Simulation summary

When a substrate-free layer, 0.7 nm thick, parallel to the (112) plane of Al3Hf in I4/mmm, #139 (D022 structure, 3 atomic layers) is calculated with RPBE on rescaled r2SCAN geometries, the g(E_F), electronic density of states per atom at the Fermi level is 0.662 states/(eV atom). When nickel substituting for tungsten next to one hydrogen adatom in free-standing monolayer 2H-WSe2 is calculated with r2SCAN+rVV10 (remark: such values missed their lab check), the transition level ε(2-/1-) measured from the VBM is 2.18 eV, the transition level ε(2-/1-) measured down from the CBM is -0.48 eV and the (-1/-2) charge transition level relative to the vacuum level is -3.16 eV. We ran ωB97M-V//ωB97X-D3(BJ) on the gas-phase dissociation S(OH)(OtBu) → S(OtBu) + OH (remark: not checked against measurements) and found that its D_0 is 3.12 eV. We ran a collision-limit estimate on ωB97M-V//PBE0-D3(BJ) on the gas-phase reaction AlH2(SiH3) → AlH(SiH3) + H (remark: not checked against measurements) and found that its common logarithm of an upper bound on the high-pressure-limit rate constant in s⁻¹ at 400 °C is -10.5. We ran r2SCAN on substitutional Si_(1−x)Be_x (Fd-3m, x = 3.12%, [Be] = 1.5×10²¹ cm⁻³) (periodic array of neutral dopants, at the undoped r2SCAN lattice) (remark: the same calculation in HSE06 missed its lab check) and found that its spin-orbit-induced change in the Drude effective mass of the dopant-free host with the same number of holes in rigid bands is 1 %. When a free-standing (101) film of 6 cation layers cut from anatase (I41/amd) TiO2 (2×1 cell, bare, doped with 2 Ga for Ti and 1 O vacancy per 39 Å² cell, dopants in the middle layers) is calculated with r2SCAN+rVV10 (remark: not checked against measurements), the solution energy (taking up β-Ga2O3 and giving off rutile TiO2) is 0.977 eV per Ga and the abs. change in face-to-face E_vac offset (doped vs. undoped) is 0.05 eV. When N replacing O near the interface of an amorphous HfO2 layer on amorphous InGaZn4O7 (6.7 Å into the amorphous InGaZn4O7 from interface 1) is calculated with TASK (remark: one site in one model; shallow levels aren't counted; includes a wider rearrangement of the stack; a more oxidized form may be more stable; its depth differs with its charge), the equilibrium charge state for E_F = E_VBM of a-InGaZn4O7 is 5 e. When the reaction Si-N + HBr → Si-Br + H-N of one molecule with one Si-N bond in vitreous Si4O5N2 (at one 1.73 Å bond picked as typical, with the attacked Si bonded to 2 O and 2 N, and the leaving N to 3 Si at angles of 107° and 129° to the bond, with the molecule beside it, before it reacts) is calculated with r2SCAN+rVV10 (remark: a learned potential made the glass), the leaving-group distance d(Si–N_lg) at the attacked Si is 1.73 Å, the interatomic distance from the attacked Si center to the Br of the reacting molecule is 4.86 Å, the interatomic distance between the reacting molecule's Br and the migrating H is 1.44 Å and the distance between the leaving N and the transferred H is 5.69 Å. When a Li-for-In substitution in ZB indium phosphide (charge -2, Td symmetry, local vibrational mode: the 2nd highest of 3, mostly of atoms other than the defect's Li, in a phonon gap) is calculated with RPBE at r2SCAN's lattice (remark: its lab check passed, but had no case like this), the harmonic vibrational frequency (64-site supercell, single k-point) is 272 cm-1. When an O vacancy near the interface between amorphous Al2O3 and bixbyite In2O3(001), Al2O3 on top (0.1 Å into the amorphous Al2O3 from interface 1) is calculated with HISS (remark: one site in one model; a metastable level in HSE06; includes a wider rearrangement of the stack; the same calculation in HSE06 missed its lab check), the E(+1/0) − E_V in bixbyite In2O3 is 2.71 eV. When the gas-phase protolysis Ru(CH2CHCH2)2(cod) + N2H4 → Ru(CH2CHCH2)(NH2NH)(cod) + CH3CHCH2 (cod: 1,5-cyclooctadiene) is calculated with PW6B95-D3(BJ)//ωB97X-D3(BJ) (remark: the same calculation in ωB97M-V missed its lab check on activation energies; a far lower saddle may exist), the ΔH‡(298 K) relative to separated reactants on the singlet surface is 92.7 kJ/mol. We ran G0W0@ωB97X-D3(BJ)//ωB97X-D3(BJ) on gaseous OsF2 (name: osmium difluoride) (remark: not checked against measurements) and found that its IE of occupied level 13, numbered from the top with degenerate levels merged is 36.3 eV. When polar orthorhombic (Pca21) Hf0.5Zr0.5O2 with Tb on 12.5% of the cation sites and compensating vacancies on 3.12% of the O sites (stress-free, one quasi-random Hf14Zr14Tb4O62 cell, uniform polarization reversal with oxygen crossing the cation planes, through Pbcm) is calculated with HSE06 on r2SCAN+rVV10 geometries (remark: not checked against measurements), the ferroelectric switching barrier is 190.1 meV per formula unit. We ran LAK on r2SCAN geometries on an O atom (bonded to 3 In and 1 Ga; 2.67 Å from the defect) at an O vacancy with one H 3.6 Å away (charge -1; as H on metal; the missing O was bonded to 3 In and 1 Ga; the metals nearest to the vacant site are Ga at 1.3 Å, In at 1.7 Å, In at 2.6 Å, In at 2.6 Å and In at 3.7 Å) in amorphous In-Ga mixed oxide with a molar In-to-Ga ratio of 3:1 (remark: such values missed their lab check; a learned potential made the glass; metals trap two of the electrons, and in HSE06 such forms are almost never as stable as charge +1) and found that its NQCC C_Q for ¹⁷O is 3.10 MHz. When the etch step (*Si)SiCl3 + Br(g) → *Si• + SiBrCl3(g) (Br• breaking the last Si-Si back bond; once the site has reacted with 2 Cl2) on (2×1) Si(100) with Cl on every dimer atom, one each (1.18 nm² cell) is calculated with HSE06-D3(BJ)//r2SCAN+rVV10 with a CCSD(T) cluster correction (remark: this method missed its lab check on barriers; a lower path may exist; includes the strain of a crowded layer; semilocal DFT tends to lower or remove radicals' barriers; without the halogen atom's spin-orbit coupling), the transition state energy with respect to the separated reactants is 0.64 eV. We ran r2SCAN + transition-state theory with a kT/h prefactor on a Si dangling bond back-bonded to two O and one Ge near the SiO2/Ge(001) interface (1.1 Å into the amorphous SiO2 from interface 2, total charge 0, reaction: Si• + H2 → Si-H + H) (remark: one path at one site in one model; the bonds that change differ from those named; the released atom ends up bonded, not free; an end point may not be fully relaxed; the path dips below its start; the same calculation in HSE06 missed its lab check) and found that its log10 k_f (k_f in s⁻¹, ZPE-corrected) at 125 °C is -6.6 and its log10 k_f (k_f in s⁻¹, ZPE-corrected) at 400 °C is 1.6.